Simulation summary

NbMoW4CN5 [No. 6] was studied in r2SCAN meta-GGA, where its average distance from W to its 6 nearest neighbors equals 2.185 angstrom and its average distance from Mo to its 6 nearest neighbors equals 2.211 angstrom.

Within r2SCAN meta-GGA, TaW3N4 [No. 5] is found to have an average distance from W to its 6 nearest neighbors of 2.203 angstrom and an average distance from Ta to its 6 nearest neighbors of 2.190 angstrom.

Mg4W3TeO16 [No. 5] was studied in HSE06 hybrid DFT, where its average distance from W to its 6 nearest neighbors equals 1.941 angstrom and its average distance from Te to its 6 nearest neighbors equals 1.927 angstrom.

Within r2SCAN meta-GGA, W3SiO8 [No. 71] is found to have an average distance from W to its 6 nearest neighbors of 2.029 angstrom.

ordered NbMo0.5W0.5S3Se [No. 1] was studied in r2SCAN+D3(BJ), where its average distance from W to its 6 nearest neighbors equals 2.453 angstrom.

IrW3O8 [No. 71] was studied in r2SCAN meta-GGA, where its average distance from W to its 6 nearest neighbors equals 2.011 angstrom.

MnW3Fe2B4 [Amm2] was studied in DFT (PBEsol), where its average distance from W to its 6 nearest neighbors equals 2.311 angstrom.

Within r2SCAN+D3(BJ), ordered TaWS1.5Se2.5 [No. 8] is found to have an average distance from W to its 6 nearest neighbors of 2.512 angstrom.

HfWO5 [No. 6] was studied in r2SCAN meta-GGA, where its average distance from W to its 6 nearest neighbors equals 1.949 angstrom.